- ordered Zr0.5Ti0.5O2 in P-4m2, no. 115, at 10 GPa: PBEsol relative change in volume ΔV/V_0 -4.770 %